| formula | space group | case | functional | result |
|---|---|---|---|---|
| rhombohedral Al3 Pt1 Ta2 | R-3m | on the lattice of Ta2CoAl3 | DFT (PBEsol) | density of states within about 0.2 eV of the Fermi level 0.408 states/eV per atom; Drude plasma energy (mean over directions) 4.014 eV; Drude plasma energy (in the basal plane) 3.792 eV; Drude plasma energy (along c) 4.423 eV; resistivity times mean free path, ρλ (mean over directions) 15.32 10⁻¹⁶ Ω m²; resistivity times mean free path, ρλ (in the basal plane) 16.77 10⁻¹⁶ Ω m² |
| orthorhombic Nb3 Ru1 | Immm | - | DFT-LDA | density of states within about 0.2 eV of the Fermi level 0.636 states/eV per atom; mean Fermi velocity 5.231 10⁵ m/s |